r2SCAN+rVV10 gives tetragonal GeCSi6O16 [No. 81] (remark: doubtful: it includes the strain energy of another functional's geometry) an excess enthalpy over a mechanical mixture of P-4 GeSi3O8 and P-4 CSi3O8 of -0.404 meV/atom.